Calculations on AlN (P63mc) with Tl on 2.78% of the Al sites (1.3×10²¹ cm⁻³) (periodic array of neutral dopants, at the undoped r2SCAN lattice, no spin-orbit coupling) with TASK on r2SCAN geometries (remark: not checked against measurements) yield a calculated mean energy of the Tl s level in the gap above the valence band edge of 4.80 eV, a calculated lower bound of the Tl s defect band in the gap, referenced to the VB edge of 4.56 eV, a calculated top of the in-gap Tl s band above the valence band maximum of 4.91 eV, an electron filling of the in-gap Tl s impurity band of 0.0 % and a Tl-atom weight of the Tl s gap level of 41 %.